Cd3Zn3S2Te4 [Cm] by DFT-PBEsol (remark: doubtful: the gap is so narrow that the bands may be crossed or inverted) -> theoretical minimum direct band gap 0.121 eV
BaCaAsF [P4/nmm] by SevenNet-l3i5+D3(BJ) (machine-learned potential) (remark: without LO-TO splitting) -> highest Γ-point phonon frequency 258 cm⁻¹
Sn3Se2I2 [C2/m] by DFT-HSE06 -> theoretical band gap 1.05 eV
D1a WNi4 by DFT-PBEsol -> ab-plane electron-phonon resistivity at room temperature 32.34 μΩ-cm, c-axis resistivity due to electron-phonon scattering at room temperature 19.54 μΩ-cm, EPC constant λ 0.215, electron mean free path (EMFP) at room temperature 5.028 nm
ZrMg2Ga [I4/mmm] by DFT-r2SCAN -> lowest optical-branch frequency at the BZ center (negative for an imaginary mode) 102.4 cm⁻¹
Y2Ru3Cu [R-3m] by MACE-MPA-0 (machine-learned potential) -> lowest optical-branch frequency at the BZ center (negative for an imaginary mode) 70.69 cm⁻¹
Z-phase TaCrN, +0.75% biaxial strain in the (001) plane by DFT-r2SCAN -> a-axis length 3.017 Å, cell length c 7.346 Å, mass density 12.26 g cm⁻³, mean nearest-neighbour distance 2.100 Å, shortest Ta–neighbor distance in the first coordination shell 2.162 Å, distance from Ta to its farthest first-shell neighbor 2.303 Å
LaTiBiO6 [P312] by DFT-PBEsol -> polycrystalline shear modulus in the Voigt-Reuss-Hill approximation 46.00 GPa, polycrystalline Young's modulus (Hill) 123.3 GPa, elastic stiffness c11 223.9 GPa, elastic stiffness c12 126.3 GPa, elastic stiffness c13 89.87 GPa